{"compound": "orthorhombic Rb2CaBrClI2", "space_group": "Immm, no. 71", "method": "rev-vdW-DF2", "remark": "doubtful: the cell and its end members may not have kept one structure", "energy of mixing from Rb2CaCl2I2 and Rb2CaBr2I2 in the I4/mmm structure [meV/atom]": 0.996}